Relaxed structures from a DFT study of these cases:
- MoCl5 adsorbed on a full inhibitor layer of 3-hexyne (bound by hexyne + H* → C6H11*; 2.7 per nm²) on amorphous WO3 with 4.1 OH per nm² (a model of tungsten's native oxide)
- the reaction MoCl5 → MoCl4* + Cl* at a full inhibitor layer of 3-hexyne (bound by hexyne + H* → C6H11*; 2.7 per nm²) on amorphous WO3 with 4.1 OH per nm² (a model of tungsten's native oxide)
- the reaction O-H* + MoCl5 → O-MoCl4* + HCl at a full inhibitor layer of 3-hexyne (bound by hexyne + H* → C6H11*; 2.7 per nm²) on amorphous WO3 with 4.1 OH per nm² (a model of tungsten's native oxide)
- the reaction O-[C6H11]* + MoCl5 → O-MoCl4* + [C6H11]Cl at a full inhibitor layer of 3-hexyne (bound by hexyne + H* → C6H11*; 2.7 per nm²) on amorphous WO3 with 4.1 OH per nm² (a model of tungsten's native oxide)
- MoCl5 adsorbed on a full inhibitor layer of 3-hexyne (bound by hexyne + H* → C6H11*; 2.7 per nm²), less one molecule per cell, on amorphous WO3 with 4.1 OH per nm² (a model of tungsten's native oxide)
- the reaction MoCl5 → MoCl4* + Cl* at a full inhibitor layer of 3-hexyne (bound by hexyne + H* → C6H11*; 2.7 per nm²), less one molecule per cell, on amorphous WO3 with 4.1 OH per nm² (a model of tungsten's native oxide)
- the reaction O-H* + MoCl5 → O-MoCl4* + HCl at a full inhibitor layer of 3-hexyne (bound by hexyne + H* → C6H11*; 2.7 per nm²), less one molecule per cell, on amorphous WO3 with 4.1 OH per nm² (a model of tungsten's native oxide)
- the reaction O-[C6H11]* + MoCl5 → O-MoCl4* + [C6H11]Cl at a full inhibitor layer of 3-hexyne (bound by hexyne + H* → C6H11*; 2.7 per nm²), less one molecule per cell, on amorphous WO3 with 4.1 OH per nm² (a model of tungsten's native oxide)

They can include metastable forms and reference structures, such as a clean host or a free molecule. Learned potentials proposed many of the starting structures, and made any amorphous part.

A slab (C24Cl5H46MoO75W24, net moment 1 μB), relaxed in r2SCAN+rVV10 with the first 41 atoms held:
175
Lattice="13 0 0 -6.5 11.2583 0 0 0 30" pbc="T T F"
O 9.265 6.312 6
O 4.03 7.802 6.834
O 5.083 1.396 6.901
O 6.802 7.093 6.995
W 8.525 6.497 7.505
O 9.619 2.319 7.848
W 5.19 7.299 7.954
O -4.59 11.031 8.09
O 8.461 4.839 8.161
O -3.351 7.589 8.39
W 5.209 1.922 8.495
O -0.436 8.037 8.541
O 4.078 3.421 8.591
O 6.772 2.964 8.651
O 0 2.267 8.779
O 4.562 5.848 8.786
O 1.914 5.646 9.039
W 8.707 3.062 9.056
O 5.324 8.605 9.173
O 6.236 0.538 9.312
O -2.498 9.727 9.434
O 3.776 1.086 9.534
O 7.17 6.813 9.628
W -1.751 8.041 9.59
W 3.143 4.679 9.686
W -3.952 10.958 9.659
O -5.116 9.355 10.006
O -2.032 6.262 10.066
O 8.383 1.628 10.191
O 9.856 3.882 10.182
O 2.038 3.284 10.321
W 0.402 2.379 10.408
O 1.269 0.734 10.642
W 6.707 8.163 10.662
O -0.513 4.042 10.75
W 7.045 0.512 11.014
O 11.819 1.503 11.228
O 2.555 7.682 11.188
O 1.342 10.29 11.179
O 3.686 5.254 11.291
O -0.996 8.367 11.286
O 5.688 9.83 11.324
W -1.937 4.947 11.439
O 5.267 7.298 11.639
O 5.365 0.192 11.728
O -3.505 10.39 11.773
O 9.238 5.754 11.967
O 7.755 7.903 12.186
W 5.14 11.24 12.226
O -1.016 6.105 12.445
W 3.569 7.028 12.378
O 7.277 1.621 12.532
O 3.23 1.681 12.631
O 3.486 11.004 12.723
O 10.582 3.746 12.776
W 3.888 0.143 12.93
O 0.641 2.806 12.853
W -0.711 8.167 13.186
W 8.747 6.786 13.339
O -2.719 7.696 13.437
O 1.001 8.688 13.357
O 2.318 6.057 13.51
O 3.603 8.466 13.563
O -1.368 9.71 13.658
O 6.143 11.248 13.675
O 7.207 5.914 13.98
O 4.606 5.881 14.072
O 5.309 0.939 14.213
O 6.203 3.475 14.287
W 6.872 1.779 14.381
W 2.44 9.758 14.443
O 1.438 11.251 14.445
O 8.677 2.768 14.511
W 0.744 3.27 14.523
O 9.636 5.428 14.534
O -3.675 10.885 14.524
O 2.644 3.513 14.624
W 10.189 3.684 14.681
O -0.866 4.116 14.732
O 10.991 1.814 14.753
O -0.558 7.187 14.84
O 8.173 8.166 14.863
W 3.148 5.277 15.082
H -1.344 6.67 15.074
O 4.014 10.475 15.329
W 6.223 5.125 15.378
O 0.476 1.817 15.52
H 0.55 5.781 15.481
O 1.166 5.024 15.585
W -4.613 9.769 15.602
W 11.814 0.493 15.676
O 1.886 8.973 15.835
O 4.543 4.437 16.051
O 6.786 10.488 16.099
O 6.947 1.679 16.225
O 5.941 6.744 16.339
O 7.417 4.537 16.441
H 4.257 1.568 16.549
O 10.309 3.825 16.549
O 3.014 6.518 16.461
H -3.025 6.321 16.654
H -0.831 10.766 16.852
O -3.707 9.515 17.023
H 4.615 8.69 17.131
O 11.461 0.906 17.289
C -2.054 4.661 17.431
C -2.315 5.976 17.397
C 4.36 1.097 17.528
C 6.845 1.16 17.474
C 6.234 7.414 17.469
C 5.649 0.28 17.631
H 8.148 6.53 17.58
H 1.273 7.978 17.6
H 3.499 0.453 17.701
H -0.51 3.272 17.814
H 2.642 3.712 17.839
C 2.739 6.522 17.816
C 5.439 8.459 17.801
H -1.979 7.989 17.953
H 8.479 2.283 18.051
H 4.497 5.378 18.176
H 4.359 1.887 18.281
H -0.63 6.918 18.274
C 7.41 6.95 18.263
C -1.72 6.994 18.323
C 1.802 7.344 18.299
C 7.728 1.575 18.393
C -1.145 3.96 18.382
C 3.523 5.544 18.631
H 6.265 10.197 18.626
H -0.811 11.028 18.593
H 7.872 7.819 18.74
C 2.792 4.214 18.799
H -0.487 4.705 18.836
H 3.741 10.352 18.787
H 6.651 4.998 18.856
Cl 1.044 1.189 19.029
H 10.531 2.367 19.021
C 5.654 9.347 18.97
H 1.816 4.358 19.266
C 7.062 5.895 19.319
H 3.369 3.542 19.437
C 11.106 3.18 19.464
H -0.065 8.996 19.476
H 3.702 5.985 19.614
C 4.359 9.892 19.561
H 6.252 8.855 19.741
C 7.716 1.231 19.842
C -2.166 6.872 19.783
C 1.446 7.469 19.75
H 1.544 9.63 19.8
H 7.962 5.6 19.86
H -3.25 6.948 19.865
H 10.427 3.835 20.012
H 6.339 6.28 20.041
H 0.731 6.686 20.037
H 3.782 9.092 20.027
H 6.967 0.468 20.057
H 8.689 0.807 20.121
C 0.844 8.835 20.059
H -1.188 2.748 20.176
H -1.861 5.921 20.219
Cl -3.771 9.931 20.255
H 4.57 10.649 20.32
H 2.324 7.294 20.381
H -1.737 7.674 20.385
H 6.482 2.902 20.481
H 8.212 3.229 20.541
C 7.455 2.464 20.713
Mo 1.973 0.74 20.992
H 0.59 8.932 21.116
Cl 4.114 1.296 21.423
H 7.469 2.202 21.772
Cl 1.3 2.787 21.875
Cl -5.771 10.959 22.544

A slab (C24Cl5H46MoO75W24, net moment 1 μB), relaxed in r2SCAN+rVV10 with the first 41 atoms held:
175
Lattice="13 0 0 -6.5 11.2583 0 0 0 30" pbc="T T F"
O 9.265 6.312 6
O 4.03 7.802 6.834
O 5.083 1.396 6.901
O 6.802 7.093 6.995
W 8.525 6.497 7.505
O 9.619 2.319 7.848
W 5.19 7.299 7.954
O -4.59 11.031 8.09
O 8.461 4.839 8.161
O -3.351 7.589 8.39
W 5.209 1.922 8.495
O -0.436 8.037 8.541
O 4.078 3.421 8.591
O 6.772 2.964 8.651
O 0 2.267 8.779
O 4.562 5.848 8.786
O 1.914 5.646 9.039
W 8.707 3.062 9.056
O 5.324 8.605 9.173
O 6.236 0.538 9.312
O -2.498 9.727 9.434
O 3.776 1.086 9.534
O 7.17 6.813 9.628
W -1.751 8.041 9.59
W 3.143 4.679 9.686
W -3.952 10.958 9.659
O -5.116 9.355 10.006
O -2.032 6.262 10.066
O 8.383 1.628 10.191
O 9.856 3.882 10.182
O 2.038 3.284 10.321
W 0.402 2.379 10.408
O 1.269 0.734 10.642
W 6.707 8.163 10.662
O -0.513 4.042 10.75
W 7.045 0.512 11.014
O 11.819 1.503 11.228
O 2.555 7.682 11.188
O 1.342 10.29 11.179
O 3.686 5.254 11.291
O -0.996 8.367 11.286
O 5.675 9.827 11.317
W -1.936 4.947 11.439
O 5.273 7.292 11.635
O 5.36 0.203 11.722
O -3.505 10.388 11.774
O 9.24 5.758 11.971
O 7.758 7.913 12.193
W 5.129 11.238 12.218
O -1.013 6.104 12.444
W 3.573 7.03 12.375
O 7.289 1.597 12.548
O 3.217 1.68 12.627
O 3.475 11.011 12.726
O 0.637 2.808 12.84
O 10.576 3.747 12.776
W 3.886 0.147 12.927
W -0.707 8.168 13.183
W 8.751 6.793 13.34
O -2.71 7.697 13.433
O 1.005 8.693 13.36
O 2.319 6.068 13.511
O 3.619 8.476 13.544
O -1.363 9.714 13.645
O 6.144 11.244 13.658
O 7.209 5.925 13.972
O 4.608 5.887 14.065
O 5.301 0.947 14.207
O 6.221 3.481 14.265
W 6.867 1.778 14.395
W 2.449 9.754 14.438
O 8.68 2.753 14.532
W 0.743 3.271 14.51
O 9.638 5.425 14.544
O -3.664 10.881 14.53
O 1.429 11.241 14.499
O 2.644 3.514 14.604
O 11.001 1.813 14.727
W 10.188 3.68 14.683
O -0.865 4.117 14.727
O -0.559 7.193 14.843
O 8.208 8.151 14.895
W 3.152 5.271 15.072
H -1.348 6.677 15.069
O 4.019 10.48 15.319
W 6.23 5.128 15.368
O 0.487 1.814 15.505
H 0.553 5.775 15.478
O 1.17 5.017 15.575
W -4.608 9.771 15.608
W 11.819 0.494 15.656
O 1.952 8.92 15.823
O 4.555 4.424 16.026
H -0.544 10.349 15.975
O 6.777 10.475 16.065
O 6.876 1.721 16.243
O 5.94 6.742 16.331
O 7.429 4.545 16.428
O 3.015 6.489 16.47
O 10.323 3.784 16.55
H -3.065 6.235 16.75
H 4.603 8.683 17.092
O -3.744 9.569 17.063
C -0.622 10.259 17.058
H 4.702 0.806 17.262
O 11.478 0.902 17.273
H -1.422 9.557 17.279
H 0.32 9.854 17.426
C 6.745 1.292 17.522
C -2.06 4.583 17.478
C -2.366 5.888 17.504
C 6.222 7.42 17.461
H 8.133 6.537 17.592
H 1.228 7.875 17.616
C 5.596 0.353 17.708
H 2.769 3.678 17.677
H -0.504 3.191 17.782
C 2.732 6.462 17.824
C 5.422 8.466 17.773
H 8.394 2.416 18.067
H 4.547 5.424 18.169
H -2.269 7.868 18.215
H -0.76 6.996 18.34
C 7.388 6.955 18.27
C 1.773 7.253 18.315
C 7.638 1.722 18.426
C -1.131 3.852 18.388
C -1.841 6.899 18.479
C 3.554 5.49 18.608
H 6.16 10.251 18.593
Cl 1.444 1.056 18.729
C 2.925 4.1 18.672
H 5.395 0.23 18.774
H 6.625 4.996 18.839
H 7.846 7.818 18.759
H 3.648 10.283 18.768
H -0.467 4.58 18.86
C 5.606 9.366 18.939
H 10.489 2.288 18.973
H 3.58 3.413 19.214
H 1.963 4.126 19.186
C 7.024 5.893 19.312
C 11.142 3.019 19.446
C 4.283 9.835 19.537
H 3.678 5.879 19.62
H -0.123 8.879 19.588
H 6.233 8.903 19.706
C 1.416 7.352 19.769
C 7.667 1.353 19.869
H 7.914 5.596 19.868
H 1.49 9.519 19.88
H 6.288 6.272 20.024
C -2.14 6.627 19.954
H 0.705 6.559 20.038
H 3.741 8.997 19.979
H 6.928 0.581 20.089
H 8.648 0.915 20.095
H -1.138 2.479 20.062
H 10.544 3.657 20.099
H -3.215 6.566 20.126
C 0.807 8.705 20.131
H -1.691 5.697 20.303
Cl -3.597 9.779 20.253
H 4.453 10.583 20.314
H 2.296 7.164 20.392
H 6.472 3.009 20.61
H 8.207 3.322 20.608
H -1.756 7.439 20.573
Mo 2.074 0.613 20.806
C 7.45 2.557 20.787
H 0.588 8.762 21.198
Cl 4.152 1.182 21.471
Cl 1.325 2.66 21.619
H 7.507 2.262 21.837
Cl -5.892 10.865 22.182

A slab (C24Cl5H46MoO75W24, net moment 1 μB), relaxed in r2SCAN+rVV10 with the first 41 atoms held:
175
Lattice="13 0 0 -6.5 11.2583 0 0 0 30" pbc="T T F"
O 9.265 6.312 6
O 4.03 7.802 6.834
O 5.083 1.396 6.901
O 6.802 7.093 6.995
W 8.525 6.497 7.505
O 9.619 2.319 7.848
W 5.19 7.299 7.954
O -4.59 11.031 8.09
O 8.461 4.839 8.161
O -3.351 7.589 8.39
W 5.209 1.922 8.495
O -0.436 8.037 8.541
O 4.078 3.421 8.591
O 6.772 2.964 8.651
O 0 2.267 8.779
O 4.562 5.848 8.786
O 1.914 5.646 9.039
W 8.707 3.062 9.056
O 5.324 8.605 9.173
O 6.236 0.538 9.312
O -2.498 9.727 9.434
O 3.776 1.086 9.534
O 7.17 6.813 9.628
W -1.751 8.041 9.59
W 3.143 4.679 9.686
W -3.952 10.958 9.659
O -5.116 9.355 10.006
O -2.032 6.262 10.066
O 8.383 1.628 10.191
O 9.856 3.882 10.182
O 2.038 3.284 10.321
W 0.402 2.379 10.408
O 1.269 0.734 10.642
W 6.707 8.163 10.662
O -0.513 4.042 10.75
W 7.045 0.512 11.014
O 11.819 1.503 11.228
O 2.555 7.682 11.188
O 1.342 10.29 11.179
O 3.686 5.254 11.291
O -0.996 8.367 11.286
O 5.689 9.83 11.324
W -1.937 4.947 11.439
O 5.267 7.299 11.639
O 5.365 0.192 11.727
O -3.505 10.39 11.773
O 9.238 5.753 11.967
O 7.755 7.902 12.186
W 5.141 11.24 12.226
O -1.016 6.105 12.445
W 3.569 7.028 12.378
O 7.276 1.622 12.532
O 3.231 1.682 12.63
O 3.487 11.004 12.723
O 10.583 3.745 12.776
W 3.887 0.143 12.929
O 0.64 2.805 12.852
W -0.711 8.167 13.186
W 8.747 6.786 13.339
O -2.719 7.696 13.437
O 1.001 8.689 13.358
O 2.318 6.056 13.51
O 3.602 8.465 13.564
O -1.369 9.71 13.658
O 6.144 11.248 13.675
O 7.208 5.913 13.981
O 4.607 5.88 14.071
O 5.309 0.939 14.212
O 6.202 3.475 14.288
W 6.871 1.779 14.381
W 2.44 9.758 14.443
O 1.438 11.252 14.445
O 8.677 2.768 14.511
W 0.745 3.27 14.522
O 9.637 5.428 14.534
O -3.676 10.886 14.523
O 2.644 3.513 14.621
W 10.189 3.683 14.68
O -0.866 4.116 14.732
O 10.991 1.814 14.753
O -0.559 7.187 14.84
O 8.172 8.166 14.862
W 3.149 5.276 15.081
H -1.344 6.668 15.072
O 4.014 10.476 15.329
W 6.223 5.125 15.379
O 0.477 1.817 15.519
H 0.55 5.779 15.487
O 1.168 5.021 15.588
W -4.613 9.769 15.6
W 11.815 0.493 15.676
O 1.887 8.975 15.836
O 4.542 4.437 16.052
O 6.787 10.489 16.099
O 6.946 1.68 16.225
O 5.943 6.744 16.34
O 7.417 4.535 16.442
H 4.256 1.589 16.547
O 10.31 3.824 16.549
O 3.015 6.521 16.458
H -3.026 6.319 16.655
H -0.845 10.774 16.851
O -3.705 9.515 17.02
H 4.62 8.692 17.131
O 11.462 0.907 17.289
C -2.055 4.659 17.432
C -2.317 5.974 17.399
C 4.351 1.11 17.524
C 6.837 1.163 17.474
C 6.238 7.415 17.469
C 5.637 0.288 17.629
H 8.152 6.53 17.576
H 1.253 7.962 17.59
H 3.487 0.468 17.686
H -0.512 3.269 17.814
C 2.741 6.53 17.813
C 5.445 8.461 17.8
H 2.639 3.726 17.9
H -1.983 7.987 17.956
H 8.475 2.28 18.055
H 4.505 5.391 18.163
H 4.346 1.895 18.282
H -0.633 6.917 18.275
C -1.723 6.992 18.325
C 7.415 6.95 18.261
C 1.793 7.341 18.292
C 7.72 1.575 18.396
C -1.146 3.958 18.382
C 3.541 5.569 18.635
H 6.27 10.201 18.626
H -0.827 11.036 18.592
H 7.879 7.818 18.737
C 2.812 4.244 18.847
H -0.487 4.701 18.838
H 3.747 10.354 18.787
H 6.652 5 18.856
Cl 1.051 1.202 19.028
H 10.526 2.367 19.019
C 5.661 9.349 18.969
H 1.847 4.399 19.333
C 7.069 5.895 19.317
C 11.104 3.176 19.463
H 3.402 3.584 19.484
H -0.065 9.003 19.462
H 3.743 6.034 19.603
C 4.364 9.892 19.561
C 1.44 7.471 19.743
H 6.258 8.857 19.74
C 7.704 1.233 19.845
C -2.166 6.87 19.786
H 1.545 9.632 19.79
H 7.971 5.596 19.853
H -3.249 6.951 19.872
H 10.428 3.831 20.014
H 6.352 6.282 20.044
H 0.722 6.692 20.033
C 0.842 8.84 20.048
H 3.788 9.091 20.025
H 6.953 0.471 20.059
H 8.675 0.805 20.125
H -1.191 2.74 20.173
H -1.864 5.916 20.22
Cl -3.733 9.95 20.23
H 4.574 10.648 20.321
H 2.317 7.295 20.372
H -1.731 7.668 20.388
H 6.473 2.906 20.482
H 8.204 3.23 20.542
C 7.445 2.466 20.715
Mo 1.972 0.736 20.99
H 0.585 8.939 21.104
Cl 4.101 1.318 21.447
H 7.459 2.205 21.774
Cl 1.261 2.756 21.901
Cl -5.768 10.91 22.515

A slab (C24H46O75W24), relaxed in r2SCAN+rVV10 with the first 41 atoms held:
169
Lattice="13 0 0 -6.5 11.2583 0 0 0 30" pbc="T T F"
O 9.265 6.312 6
O 4.03 7.802 6.834
O 5.083 1.396 6.901
O 6.802 7.093 6.995
W 8.525 6.497 7.505
O 9.619 2.319 7.848
W 5.19 7.299 7.954
O -4.59 11.031 8.09
O 8.461 4.839 8.161
O -3.351 7.589 8.39
W 5.209 1.922 8.495
O -0.436 8.037 8.541
O 4.078 3.421 8.591
O 6.772 2.964 8.651
O 0 2.267 8.779
O 4.562 5.848 8.786
O 1.914 5.646 9.039
W 8.707 3.062 9.056
O 5.324 8.605 9.173
O 6.236 0.538 9.312
O -2.498 9.727 9.434
O 3.776 1.086 9.534
O 7.17 6.813 9.628
W -1.751 8.041 9.59
W 3.143 4.679 9.686
W -3.952 10.958 9.659
O -5.116 9.355 10.006
O -2.032 6.262 10.066
O 8.383 1.628 10.191
O 9.856 3.882 10.182
O 2.038 3.284 10.321
W 0.402 2.379 10.408
O 1.269 0.734 10.642
W 6.707 8.163 10.662
O -0.513 4.042 10.75
W 7.045 0.512 11.014
O 11.819 1.503 11.228
O 2.555 7.682 11.188
O 1.342 10.29 11.179
O 3.686 5.254 11.291
O -0.996 8.367 11.286
O 5.677 9.823 11.329
W -1.937 4.943 11.445
O 5.275 7.283 11.63
O 5.358 0.213 11.72
O -3.497 10.398 11.778
O 9.241 5.757 11.986
O 7.75 7.904 12.197
W 5.128 11.24 12.222
O -1.007 6.104 12.439
W 3.579 7.035 12.37
O 7.295 1.588 12.548
O 3.204 1.686 12.646
O 3.476 11.012 12.735
O 10.581 3.762 12.788
W 3.889 0.158 12.938
O 0.629 2.854 12.852
W -0.706 8.175 13.173
W 8.755 6.797 13.352
O -2.71 7.715 13.413
O 1.012 8.677 13.373
O 2.344 6.068 13.512
O 3.631 8.484 13.535
O 12.641 0.008 13.661
O -1.346 9.72 13.651
O 7.227 5.91 13.988
O 4.617 5.912 14.106
O 5.306 0.952 14.197
O 6.217 3.482 14.257
W 6.87 1.806 14.384
W 2.458 9.745 14.447
O 8.671 2.768 14.48
W 0.734 3.3 14.522
O -3.649 10.871 14.54
O 1.436 11.224 14.509
O 2.646 3.522 14.649
O 9.67 5.46 14.579
O 10.992 1.819 14.738
W 10.175 3.692 14.705
O -0.891 4.111 14.781
O -0.588 7.156 14.82
H -1.387 6.616 14.935
O 8.218 8.162 14.903
W 3.163 5.273 15.086
H 0.549 5.86 15.323
O 4.026 10.486 15.336
W 6.239 5.15 15.406
O 0.485 1.837 15.502
O 1.147 5.092 15.496
W -4.594 9.776 15.63
W 11.822 0.513 15.667
O 1.983 8.89 15.832
O 4.584 4.415 16.037
O 6.799 10.514 16.058
O 6.848 1.702 16.237
H -0.635 10.19 16.196
O 5.99 6.747 16.361
O 7.415 4.504 16.455
O 10.168 3.724 16.554
O 3.028 6.406 16.565
H -1.468 5.707 16.883
H 4.806 8.79 17.115
O -3.733 9.584 17.091
O 11.486 0.937 17.284
C -0.426 10.059 17.26
H 1.538 10.987 17.251
H -0.035 9.05 17.394
C 6.564 1.232 17.474
H 2.351 4.143 17.498
C 6.338 7.438 17.478
H 8.209 6.435 17.608
C 0.573 11.113 17.748
C 10.487 4.189 17.787
C -1.751 5.296 17.847
C 5.623 8.533 17.784
H -1.371 10.152 17.797
H 5.478 2.949 17.879
C 2.643 6.203 17.877
H 2.351 8.23 18.034
C 5.805 1.993 18.276
H 3.83 4.522 18.318
C 2.763 4.763 18.303
C 7.472 6.885 18.279
H 6.405 10.342 18.545
H 10.056 2.301 18.563
C 2.319 7.295 18.585
H -2.423 7.868 18.564
H 8.749 3.448 18.674
C 9.829 3.337 18.83
H 6.509 5.008 18.802
H -0.299 6.499 18.756
H 7.976 7.71 18.781
H 0.746 11.002 18.818
C 5.89 9.452 18.928
H 3.912 10.338 18.916
C -1.27 6.075 19.028
C 6.995 5.849 19.299
C -2.213 7.219 19.416
H 4.248 1.43 19.599
C 5.33 1.613 19.638
C 2.12 4.305 19.604
H 1.046 4.492 19.612
H 6.568 8.991 19.649
C 4.614 9.905 19.632
H 2.267 3.228 19.7
H -3.164 6.824 19.775
H 0.325 8.79 19.777
H -1.105 5.434 19.894
H 7.833 5.448 19.874
H 5.78 0.669 19.955
H 6.283 6.294 19.997
C 1.953 7.384 20.039
H 4.126 9.066 20.127
H -1.775 7.826 20.211
H 1.869 9.548 20.159
C 10.187 3.573 20.289
H 1.326 6.548 20.341
H 5.128 3.639 20.396
C 1.235 8.687 20.371
H 4.833 10.667 20.383
H -1.754 3.386 20.476
H 2.566 4.775 20.48
H 9.953 4.585 20.621
C 5.609 2.7 20.676
H 2.86 7.308 20.653
H 6.681 2.894 20.757
H 9.617 2.883 20.913
H 0.959 8.722 21.427
H 5.235 2.412 21.66

A slab (C24Cl4H45MoO75W24, net moment 1 μB), relaxed in r2SCAN+rVV10 with the first 41 atoms held:
173
Lattice="13 0 0 -6.5 11.2583 0 0 0 30" pbc="T T F"
O 9.265 6.312 6
O 4.03 7.802 6.834
O 5.083 1.396 6.901
O 6.802 7.093 6.995
W 8.525 6.497 7.505
O 9.619 2.319 7.848
W 5.19 7.299 7.954
O -4.59 11.031 8.09
O 8.461 4.839 8.161
O -3.351 7.589 8.39
W 5.209 1.922 8.495
O -0.436 8.037 8.541
O 4.078 3.421 8.591
O 6.772 2.964 8.651
O 0 2.267 8.779
O 4.562 5.848 8.786
O 1.914 5.646 9.039
W 8.707 3.062 9.056
O 5.324 8.605 9.173
O 6.236 0.538 9.312
O -2.498 9.727 9.434
O 3.776 1.086 9.534
O 7.17 6.813 9.628
W -1.751 8.041 9.59
W 3.143 4.679 9.686
W -3.952 10.958 9.659
O -5.116 9.355 10.006
O -2.032 6.262 10.066
O 8.383 1.628 10.191
O 9.856 3.882 10.182
O 2.038 3.284 10.321
W 0.402 2.379 10.408
O 1.269 0.734 10.642
W 6.707 8.163 10.662
O -0.513 4.042 10.75
W 7.045 0.512 11.014
O 11.819 1.503 11.228
O 2.555 7.682 11.188
O 1.342 10.29 11.179
O 3.686 5.254 11.291
O -0.996 8.367 11.286
O 5.646 9.827 11.322
W -1.953 4.961 11.469
O 5.245 7.324 11.639
O 5.353 0.223 11.724
O -3.493 10.419 11.758
O 9.25 5.696 11.96
O 7.742 7.873 12.172
W 5.037 11.233 12.186
O -1.003 6.107 12.441
W 3.582 7.093 12.418
O 7.294 1.606 12.533
O 3.119 1.705 12.655
O 3.375 11.084 12.674
W 3.861 0.198 12.932
O 10.688 3.76 12.876
W -0.736 8.223 13.174
W 8.772 6.763 13.346
O -2.725 7.732 13.26
O 0.997 8.857 13.305
O 3.629 8.588 13.511
O 12.482 0.033 13.667
O 2.165 6.322 13.671
O -1.396 9.731 13.713
O 7.18 5.901 13.897
O 4.455 5.935 13.99
O 6.105 3.51 14.118
O 5.272 0.971 14.165
W 6.814 1.875 14.355
O 2.082 3.757 14.41
W 2.344 9.807 14.398
O 7.935 0.092 14.537
O 8.608 2.893 14.497
O 9.67 5.491 14.521
O -3.685 10.861 14.495
W 10.16 3.702 14.747
H -0.603 6.269 14.751
O -0.566 7.239 14.759
O 8.301 8.061 14.884
O 10.873 1.873 15.049
O -0.777 4.139 14.967
W 2.901 5.44 15.143
W 6.043 5.203 15.221
O 0.366 1.684 15.278
O 3.977 10.534 15.359
W 0.749 3.444 15.626
W -4.581 9.708 15.567
W 11.852 0.449 15.651
O 4.316 4.441 15.828
O 1.864 8.997 15.8
O 6.749 10.305 15.889
H -0.786 10.389 16.045
O 6.713 1.822 16.199
O 5.851 6.81 16.165
O 7.1 4.522 16.379
O 1.401 5.017 16.398
H -1.863 6.351 16.521
O 3.109 6.709 16.504
O 10.076 3.993 16.575
H 4.568 8.696 17.141
O -3.761 9.568 17.051
C -0.657 10.218 17.115
Cl 2.402 2.233 17.156
H -0.311 9.192 17.242
H 8.098 6.447 17.316
C 6.206 7.426 17.326
H 1.327 11.086 17.296
O 11.978 0.761 17.382
C 6.37 1.361 17.425
O -0.171 3.168 17.493
C -1.997 5.932 17.51
C -2.583 4.729 17.648
H -1.634 10.322 17.587
C 0.324 11.227 17.711
H 5.357 3.125 17.84
H 1.563 8.171 17.77
C 5.421 8.426 17.756
C 2.902 6.615 17.879
H 4.666 5.49 18.01
C 7.434 6.933 18.032
C 5.615 2.14 18.213
H 3.216 4.558 18.22
H 9.533 2.106 18.272
H -0.588 7.241 18.325
H 8.202 3.255 18.412
C 2.031 7.463 18.443
H 7.973 7.806 18.404
C 3.693 5.503 18.503
Mo 0.3 1.977 18.718
C -1.448 6.674 18.683
H -2.761 8.409 18.732
H 6.019 10.19 18.689
H 6.664 5.068 18.849
H 0.401 11.098 18.79
C 9.135 2.929 18.871
C 10.125 4.076 18.961
C 5.657 9.208 18.994
C 7.131 5.989 19.195
H 3.631 9.919 19.25
Cl 1.602 0.182 19.314
H -1.93 3.738 19.394
H -1.06 5.948 19.405
C -2.411 7.625 19.401
C 5.088 1.729 19.55
H 4.91 0.651 19.578
H 6.451 8.767 19.598
H 0.062 9.023 19.602
H 4.11 2.2 19.69
H 9.765 4.839 19.652
H 8.045 5.717 19.721
H -3.281 7.093 19.785
C 4.407 9.425 19.838
H 8.919 2.541 19.866
H 6.467 6.465 19.915
C 1.59 7.501 19.879
C 3.922 5.51 20.007
H 0.904 6.667 20.063
Cl 1.279 3.448 20.156
H 4.004 8.482 20.199
H 1.603 9.647 20.189
Cl 11.721 1.461 20.276
H 4.593 4.687 20.258
H 4.395 6.432 20.345
H -1.911 8.092 20.251
C 0.907 8.81 20.258
H 3.008 5.361 20.572
H 2.421 7.336 20.558
H 6.937 1.55 20.681
C 6.008 2.122 20.712
H 6.275 3.18 20.668
H 4.634 10.055 20.697
H 0.535 8.768 21.283
H 5.519 1.933 21.67
